We ran GGA-PBE on the (10-10) surface of InGaS3 [R32] (5.6 Å film) and found that its average nearest-neighbour interatomic distance is 2.325 Å, its film thickness t from the outermost nuclear positions is 6.570 Å and its minimum interatomic distance is 2.177 Å.

We ran GGA-PBEsol on the (0001) facet of hexagonal NbSi2 (film thickness 11.0 Å) and found that its average nearest-neighbour interatomic distance is 2.574 Å, its film thickness t from the outermost nuclear positions is 8.838 Å and its minimum interatomic distance is 2.545 Å.

When the (0 1 0) facet of NbYSi4 [Amm2, No. 38] (film thickness 7.3 Å) is calculated with GGA-PBE, the average nearest-neighbour interatomic distance is 2.551 Å, the film thickness t from the outermost nuclear positions is 6.243 Å and the minimum interatomic distance is 2.400 Å.

When the (1 0 0) facet of Pb3NiP4 [I-42m, No. 121] (film thickness 11.9 Å) is calculated with GGA-PBE, the average nearest-neighbour interatomic distance is 2.388 Å, the film thickness t from the outermost nuclear positions is 10.25 Å and the minimum interatomic distance is 2.137 Å.

When a sheet of InGaSe2 [R3m] (4 layers) is calculated with PBE+D3(BJ), the average nearest-neighbour interatomic distance is 2.571 Å, the geometric thickness (center to center of the outermost atoms) is 29.57 Å and the mean interlayer spacing ⟨d⟩ is 8.149 Å.

When the (1 1 0) facet of WTiSi4 [F222, No. 22] (film thickness 6.1 Å) is calculated with GGA-PBEsol, the average nearest-neighbour interatomic distance is 2.446 Å, the film thickness t from the outermost nuclear positions is 5.491 Å and the minimum interatomic distance is 2.361 Å.

When the (1 1 0) facet of Ni2CoFeB2 [Fmm2, No. 42] (film thickness 7.2 Å) is calculated with GGA-PBEsol, the average nearest-neighbour interatomic distance is 2.018 Å, the film thickness t from the outermost nuclear positions is 6.303 Å and the minimum interatomic distance is 1.943 Å.

We ran GGA-PBEsol on the (11-20) facet of Ba3NaN [P63/mmc, No. 194] (film thickness 8.3 Å) and found that its average nearest-neighbour interatomic distance is 2.975 Å, its film thickness t from the outermost nuclear positions is 7.825 Å and its minimum interatomic distance is 2.640 Å.

When the (0 0 1) facet of rock-salt BiLu [Fm-3m, No. 225] (film thickness 12.4 Å) is calculated with GGA-PBE, the average nearest-neighbour interatomic distance is 3.071 Å, the film thickness t from the outermost nuclear positions is 9.741 Å and the minimum interatomic distance is 3.014 Å.

We ran GGA-PBEsol on the (11-20) facet of Cd2HgS2Se [P3m1, No. 156] (film thickness 4.2 Å) and found that its average nearest-neighbour interatomic distance is 2.472 Å, its film thickness t from the outermost nuclear positions is 2.726 Å and its minimum interatomic distance is 2.445 Å.

We ran GGA-PBEsol on the (11-20) facet of AlGaO3 [R-3, No. 148] (film thickness 4.9 Å) and found that its average nearest-neighbour interatomic distance is 1.835 Å, its film thickness t from the outermost nuclear positions is 4.224 Å and its minimum interatomic distance is 1.755 Å.

We ran GGA-PBEsol on the (11-20) facet of AlGa2BAs4 [P3m1, No. 156] (film thickness 5.8 Å) and found that its average nearest-neighbour interatomic distance is 2.287 Å, its film thickness t from the outermost nuclear positions is 4.523 Å and its minimum interatomic distance is 2.011 Å.

We ran GGA-PBE on the (1 0 0) facet of ordered Mg0.5Zn0.5O [Cmmm, No. 65] (film thickness 3.9 Å) and found that its average nearest-neighbour interatomic distance is 1.934 Å, its film thickness t from the outermost nuclear positions is 2.757 Å and its minimum interatomic distance is 1.913 Å.

We ran GGA-PBE on the (0 1 0) facet of Mo2Ti [Fmmm, No. 69] (film thickness 6.9 Å) and found that its average nearest-neighbour interatomic distance is 2.690 Å, its film thickness t from the outermost nuclear positions is 4.585 Å and its minimum interatomic distance is 2.651 Å.

When the (1 0 0) facet of FeB-type ZrGe (film thickness 3.5 Å) is calculated with GGA-PBE, the average nearest-neighbour interatomic distance is 2.673 Å, the film thickness t from the outermost nuclear positions is 1.893 Å and the minimum interatomic distance is 2.673 Å.

When the (0 0 1) facet of MoW2SiGe5 [C2, No. 5] (film thickness 20.2 Å) is calculated with GGA-PBEsol, the average nearest-neighbour interatomic distance is 2.551 Å, the film thickness t from the outermost nuclear positions is 18.28 Å and the minimum interatomic distance is 2.415 Å.

We ran GGA-PBE on the (1 0 0) facet of ordered Ge0.5Si0.5O2 [Cmmm, No. 65] (film thickness 6.1 Å) and found that its average nearest-neighbour interatomic distance is 1.755 Å, its film thickness t from the outermost nuclear positions is 5.848 Å and its minimum interatomic distance is 1.672 Å.

When the (0 0 1) facet of C54 TiSi2 [Fddd, No. 70] (film thickness 6.4 Å) is calculated with GGA-PBEsol, the average nearest-neighbour interatomic distance is 2.529 Å, the film thickness t from the outermost nuclear positions is 4.305 Å and the minimum interatomic distance is 2.511 Å.

We ran DFT-LDA on a sheet of Bi3ScS2Se2Te2 and found that its average nearest-neighbour interatomic distance is 2.766 Å, its geometric thickness (center to center of the outermost atoms) is 6.732 Å, its lattice parameter a is 4.007 Å, its b is 7.028 Å, its average distance from Bi to its 6 nearest neighbors is 2.934 Å and its average distance from Sc to its 6 nearest neighbors is 2.673 Å.

When the (001) surface of tetragonal scheelite BiVO4 [I41/a] (11.8 Å film) is calculated with GGA-PBE, the average nearest-neighbour interatomic distance is 1.832 Å, the film thickness t from the outermost nuclear positions is 10.62 Å and the minimum interatomic distance is 1.668 Å.

When the (0 1 0) facet of GeSc2SeTe3 [Imm2, No. 44] (film thickness 5.7 Å) is calculated with DFT-LDA, the average nearest-neighbour interatomic distance is 2.671 Å, the film thickness t from the outermost nuclear positions is 3.542 Å and the minimum interatomic distance is 2.553 Å.

We ran r²SCAN on the (001) surface of NaBiF6 [Fm-3m] (13.0 Å film) and found that its average nearest-neighbour interatomic distance is 2.034 Å, its film thickness t from the outermost nuclear positions is 12.62 Å and its minimum interatomic distance is 1.983 Å.

We ran GGA-PBE on the (11-20) facet of SnPbSTe [R3m, No. 160] (film thickness 8.8 Å) and found that its average nearest-neighbour interatomic distance is 2.768 Å, its film thickness t from the outermost nuclear positions is 6.892 Å and its minimum interatomic distance is 2.632 Å.

We ran GGA-PBEsol on the (0001) facet of Au3La [P63/mmc, No. 194] (film thickness 7.1 Å) and found that its average nearest-neighbour interatomic distance is 2.924 Å, its film thickness t from the outermost nuclear positions is 4.627 Å and its minimum interatomic distance is 2.885 Å.